* (100)-oriented Si$_{0.5}$Ge$_{0.5}$ in the 2×1 dimer reconstruction with one chemisorbed H at every dimer atom, Cl atom (in ClH2Si; bonded to Si) of the adsorbed product of the step Si-H* + SiH2Cl2 → Si-SiH2Cl* + HCl, at a coverage of 0.82/nm²: HSE06 ΔSCF on r²SCAN+rVV10 geometries (remark: not checked against measurements; one random arrangement of the alloy; the product may have lower forms) Cl 2p3/2 core-level shift with respect to Si-bound Cl in gaseous SiH$_2$Cl$_2$ -2.21 eV